At the ωB97X-D3(BJ) level, gaseous GaF3(thf) (name: trifluoro(tetrahydrofuran)gallium) shows a widest F–Ga–O angle of 101 deg.